{"compound": "B on Si's site with added H near the interface of pseudomorphic Si0.75Ge0.25 on Si(001)", "system": "distance from interface 1 into the Si: 7.5 Å", "method": "HISS", "remark": "one site in one model; the passivant doesn't stay bonded at the defect; not checked against measurements", "dissociation energy for release of a free H atom, defect charge q = -1 in both initial and final states [eV]": 0.18}
{"compound": "V_O with added H near the a-HfO2/a-SiO2 interface (model 2)", "system": "a-HfO2 side of interface 1, d = 0.3 Å", "method": "HISS", "remark": "one site in one model; a lower structure may be missing; the passivant doesn't stay bonded at the defect; an unsure charge correction; not checked against measurements", "detachment energy of hydrogen as a free atom when the Fermi level lies at the valence band edge of amorphous HfO2 [eV]": 5.66, "binding energy of H relative to a free H atom (positive if bound), Fermi level at midgap of amorphous HfO2 [eV]": 2.48}
{"compound": "Si on Ga's site with added H near the interface of pseudomorphic Al0.25Ga0.75N on GaN(0001)", "system": "3.6 Å deep in GaN, interface 1, Ga-face (0001) GaN/Al0.25Ga0.75N", "method": "DFT-HSE06", "remark": "one site in one model; not checked against measurements", "energy gain on capture of a neutral H atom from vacuum (Fermi level at the GaN conduction-band minimum, positive if exothermic) [eV]": 1.11}
{"compound": "Si vacancy with added H near the interface of SiO2 on 4H-SiC(11-20)", "system": "depth 2.3 Å in 4H-SiC, interface 1", "method": "DFT-HSE06", "remark": "one site in one model; the defect moves or rebonds away from this site; its rebonding leaves an atom further out short of a bond; the passivant doesn't stay bonded at the defect; its depth differs with its charge; not checked against measurements", "dissociation energy for release of a free H atom, defect charge q = +2 in both initial and final states [eV]": 2.89, "dissociation energy for release of a free H atom, defect charge q = +1 in both initial and final states [eV]": 3.44, "energy gained on binding a free H atom with the Fermi level at the top of the 4H-SiC valence band [eV]": 2.89, "binding energy relative to an isolated H atom with the Fermi level at midgap of 4H-SiC (positive = bound) [eV]": 3.44}
{"compound": "missing O atom with H added, near the boundary of amorphous Al2O3 on amorphous SiO2", "system": "a-Al2O3 side of interface 2, d = 1.2 Å", "method": "HISS", "remark": "one site in one model; a lower structure may be missing; the passivant doesn't stay bonded at the defect; includes a wider rearrangement of the stack; not checked against measurements", "dissociation energy for release of a free H atom, defect charge q = +2 in both initial and final states [eV]": 1.39}
{"compound": "N on Si's site with added H near the interface of SiO2 on Si0.75Ge0.25(001) strained to Si", "system": "2.4 Å from interface 1 on the Si0.75Ge0.25 side", "method": "DFT-HSE06", "remark": "one site in one model; includes a wider rearrangement of the stack; not checked against measurements", "dissociation energy for release of a free H atom, defect charge q = +1 in both initial and final states [eV]": 2.38, "dissociation energy for release of a free H atom, defect charge q = 0 in both initial and final states [eV]": 2.45, "dissociation energy for release of a free H atom, defect charge q = -1 in both initial and final states [eV]": 2.40, "binding energy relative to an isolated H atom (positive if bound) with the Fermi level at the valence band maximum of Si0.75Ge0.25 [eV]": 2.45, "E_b vs. free H atom (E_F = E_v + E_g/2 in Si0.75Ge0.25, > 0 if bound) [eV]": 2.45, "energy gain on capture of a neutral H atom from vacuum (Fermi level at the Si0.75Ge0.25 conduction-band minimum, positive if exothermic) [eV]": 2.40}
{"compound": "Ga dangling bond with N_3 back-bonding and an added H, near the Si3N4/GaN interface on the polar faces", "system": "0.6 Å deep in GaN, interface 1, Ga-face (0001) GaN/Si3N4", "method": "DFT-HSE06", "remark": "one site in one model; a lower structure may be missing; the passivant doesn't stay bonded at the defect; the defect moves or rebonds away from this site; not checked against measurements", "energy gain on capture of a neutral H atom from vacuum (Fermi level at the GaN conduction-band minimum, positive if exothermic) [eV]": 3.32}
{"compound": "SiO2 on Si(001) (model 2)", "system": "Si dangling bond (backed by three Si, a model of the Pb1 centre) with added H near the interface, 1.1 Å into the Si from interface 2", "method": "DFT-HSE06", "remark": "one site in one model; a lower structure may be missing; this method missed its lab check", "dissociation energy for release of a free H atom, defect charge q = 0 in both initial and final states [eV]": 3.30, "BE relative to gas-phase atomic H (E_F − E_V = 0 in Si, positive = favorable binding) [eV]": 3.25, "E_bind (isolated H atom reference, E_F = E_V + E_g/2 of Si, > 0 if bound) [eV]": 3.30, "energy gained on binding a free hydrogen atom when the Fermi level lies at the conduction band minimum of silicon [eV]": 3.30}
{"compound": "missing O atom with H added, near the boundary of amorphous HfO2 on amorphous Al2O3", "system": "a-Al2O3 side of interface 1, d = 5.0 Å", "method": "DFT-r2SCAN", "remark": "one site in one model; not checked against measurements", "dissociation energy for release of a free H atom, defect charge q = 0 in both initial and final states [eV]": 2.15, "binding energy with respect to atomic H (positive = exothermic binding) at E_F = E_C of amorphous HfO2 [eV]": 2.79}
{"compound": "nitrogen-vacancy–hydrogen complex near the interface of Al2SiO5-capped GaN(0001)", "system": "0.8 Å deep in GaN, interface 2, N-face (000-1) GaN/Al2SiO5", "method": "DFT-r2SCAN", "remark": "one site in one model; includes a wider rearrangement of the stack; the passivant doesn't stay bonded at the defect; its depth differs with its charge; not checked against measurements", "dissociation energy for release of a free H atom, defect charge q = +2 in both initial and final states [eV]": 3.69, "binding energy relative to an isolated H atom (positive if bound) with the Fermi level at the valence band maximum of GaN [eV]": 3.59, "E_b vs. free H atom (E_F = E_v + E_g/2 in GaN, > 0 if bound) [eV]": 2.67}
{"compound": "O-site N with added H close to the a-Al2O3/a-InGaZnO4 interface", "system": "a-Al2O3 side of interface 1, d = 2.7 Å", "method": "DFT-r2SCAN", "remark": "one site in one model; includes a wider rearrangement of the stack; an unsure charge correction; its depth differs with its charge; the passivant doesn't stay bonded at the defect; not checked against measurements", "dissociation energy for release of a free H atom, defect charge q = +4 in both initial and final states [eV]": 3.08, "binding energy of H relative to a free H atom (positive if bound), Fermi level at midgap of amorphous InGaZnO4 [eV]": 3.93}
{"compound": "As on Ga's site with added H near the interface of Al2O3 on cation-terminated In0.5Ga0.5As(001)", "system": "depth 3.1 Å in In0.5Ga0.5As from interface 1, upper cation-terminated In0.5Ga0.5As(001)/Al2O3 interface", "method": "DFT-HSE06", "remark": "one site in one model; the passivant doesn't stay bonded at the defect; not checked against measurements", "dissociation energy for release of a free H atom, defect charge q = +1 in both initial and final states [eV]": 2.06, "binding energy relative to an isolated H atom (positive if bound) with the Fermi level at the valence band maximum of In0.5Ga0.5As [eV]": 1.83, "E_b vs. free H atom (E_F = E_v + E_g/2 in In0.5Ga0.5As, > 0 if bound) [eV]": 2.06}